DFT results

According to HSE06-D3(BJ)//r2SCAN+rVV10 with a ωB97M-V cluster correction, the reaction In-O-H* + AlMe3 → In-O-AlMe2* + CH4 (next cycle's ligand exchange; following O-H* + InMe3 → O-InMe2* + CH4 and then O-InMe2* + H2O → O-InMe(OH)* + CH4 and then O-InMe(OH)* + H2O → O-In(OH)2* + CH4; the grafted In is bonded to one O and one OH of the surface) on (101) face of α-cristobalite (SiO2) bearing 4.9 single silanols (≡Si–OH) per square nanometre (1.63 nm² cell) (remark: not checked against measurements; the starting surface has a lower form) has an energy change on reactant adsorption (adsorbed minus separated) of -1.87 eV, a reaction energy after byproduct desorption, relative to the separated reactants of -2.23 eV, a pre-desorption reaction energy E_rxn (vs. separated reactants) of -2.45 eV and an E_des of the gas-phase product of 0.22 eV.
According to HSE06-D3(BJ)//r2SCAN+rVV10, the reaction GeH3SiH3(g) → GeH2SiH3* + H* (dissociative adsorption) at the two atoms of one dimer (bare Ge and bare Ge) on otherwise H-terminated Ge(001)-(2×1) (2.56 nm² cell) (remark: not checked against measurements) has an energy of adsorption before reaction, with negative values for bound states of -0.72 eV and a ΔE_rxn from the separated reactants to the product of -2.18 eV.